Calculated properties

[r²SCAN] 4H-SiC (P63mc), O on C's site next to a vacancy of C, on the hexagonal site of C and the quasi-cubic site of C, net spin 0 μB at charge +2 and 1 μB at charge +1 (remark: such values missed their lab check): emission linewidth at 0 K for electron capture by the +2 charge state = 0.40 eV
[HISS] diamond cubic Si (Fd-3m), Bi on Si's site next to Sb on Si's site, net spin 0 μB at charge +2 and 1 μB at charge +1 (remark: the pair isn't bound at some charges; such values missed their lab check): emission linewidth at 0 K for electron capture by the +2 charge state = 0.04 eV, FWHM at 0 K of the luminescence from hole capture by a centre of charge +1 = 0.06 eV
[HISS] monoclinic hafnium(IV) oxide, defect pair of Sn incorporated on the Hf sublattice and C incorporated on the O sublattice (SnHf–CO), on the O site with 4 Hf neighbours at a mean 2.20 Å, net spin 2 μB at charge 0 and 1 μB at charge -1, in a metastable form at charge 0 (remark: one charge is never the lowest (negative U); such values missed their lab check): emission linewidth at 0 K for electron capture by the 0 charge state = 0.51 eV
[HISS] hafnium zirconate (Pc), Rh incorporated on the Hf sublattice (RhHf), net spin 1 μB at charge -4 and 0 μB at charge -5, in a metastable form at charge -4 (remark: it has rearranged away from the named sites; one charge is never the lowest (negative U); the host also self-traps holes; such values missed their lab check): FWHM at 0 K of the luminescence from hole capture by a centre of charge -5 = 0.50 eV
[r²SCAN] monoclinic zirconium(IV) oxide, interstitial Zr (Zr_{i}), net spin 0 μB at charge +4 and 1 μB at charge +3 (remark: the host also self-traps holes; such values missed their lab check): FWHM at 0 K of the luminescence from hole capture by a centre of charge +3 = 0.50 eV
[HISS] α-aluminum(III) oxide, Hg incorporated on the Al sublattice (HgAl), net spin 1 μB at charge -2 and 0 μB at charge -3 (remark: such values missed their lab check): FWHM at 0 K of the luminescence from hole capture by a centre of charge -3 = 0.70 eV
[HISS] wurtzite zinc monoxide, Pb incorporated on the Zn sublattice (PbZn), net spin 1 μB at charge +1 and 0 μB at charge 0 (remark: such values missed their lab check): emission linewidth at 0 K for electron capture by the +1 charge state = 0.47 eV, FWHM at 0 K of the luminescence from hole capture by a centre of charge 0 = 0.48 eV
[DD-r²SCAN] alpha-quartz silicon(IV) oxide (P3_221), oxygen divacancy (VO–VO), net spin 1 μB at charge +1 and 0 μB at charge 0, in a metastable form at charge +1 (remark: one charge is never the lowest (negative U); such values missed their lab check): emission linewidth at 0 K for electron capture by the +1 charge state = 0.87 eV, FWHM at 0 K of the luminescence from hole capture by a centre of charge 0 = 0.75 eV